DFT results

PBEsol predicts that PtCu3 (C2/m) has a volume of 12.4 Å3/atom. MEAM (force field) predicts that Pd2Ni5 (C2/m) has a volume of 12.2 Å3/atom.